Computed values

compound & symmetry & case & method & remark & electron band mass [m_0] \\
\hline
Zr$_{2}$N$_{2}$O & I4/mmm & - & optB86b-vdW & doubtful & 0.34 \\
Cd$_{5}$S$_{4}$Se & R3m & (10-10) biaxial strain, ε = -0.8% & PBEsol & doubtful: the differences between the cells may be largely numerical noise or rounding & 0.10 \\
Cs$_{2}$Cu$_{2}$TiSe$_{4}$ & P4$_{2}$/mcm & at 0.5 GPa & PBE & - & 0.81 \\
zirconium(IV) iodide & P-43m & (001) biaxial strain, ε = -2% & mBJ & doubtful & 2.34 \\